{"compound": "rutile GeO2", "system": "complex of nitrogen incorporated on the oxygen sublattice and the hydrogen interstitial, charge +1, spin 1/2, about Cs symmetry, nucleus: O with 3 Ge at 1.89 to 1.91 Å, 2.66 Å from the atom with the most spin, mean of 2 alike", "method": "r²SCAN on HSE06 geometries", "quadrupolar coupling constant χ of oxygen-17 [MHz]": 7.66, "local spin population from Voronoi analysis [electrons]": 0.022}
{"compound": "reaction [VO2(H2O)4]⁺ + H3PO4 ⇌ [VO2(H3PO4)(H2O)3]⁺ + H2O in aqueous solution", "system": "ligand, in any protonation state: phosphate", "method": "DLPNO-CCSD(T)/CBS//B3LYP-D4 plus ωB97M-V/SMD solvation with no outer waters", "remark": "not checked against measurements, and ωB97M-V/SMD's mean absolute error on binding constants is 8.1 log units", "base-10 logarithm of the equilibrium constant at 25 °C": -0.4}
{"compound": "amorphous In-Ga-Zn oxide (In:Ga:Zn = 10:1:1)", "system": "In atom (neighbours O at 2.04, 2.13, 2.19 and 2.38 Å; H at 1.73 Å; nearest metal Zn at 3.15 Å; 1.73 Å from the defect) at interstitial H (charge -1; as H on metal; nearest metals In at 1.7 Å, In at 2.2 Å, Zn at 2.3 Å, Zn at 3.4 Å and In at 3.5 Å)", "method": "HSE06 on r²SCAN geometries", "remark": "such values missed their lab check, which had only other elements; a learned potential made the glass; usually not the lowest form at this charge; includes a lasting rearrangement of the glass", "quadrupole coupling constant C_Q of ¹¹⁵In [MHz]": -304, "electric field gradient asymmetry parameter": 0.76}
{"compound": "reaction [CH3][N]1[Si]2[N]([CH3])[C]12[CH3]* → cyclo[C(CH3)(NCH3)N(CH3)Si]* on Ru(10-11)", "method": "RPBE//rev-vdW-DF2", "remark": "a bond is so stretched that an adsorbate may be little more than its pieces; further bonds break past the saddle; the top lies below the separated reactants or products", "Ea from the adsorbed reactant [eV]": -0.60}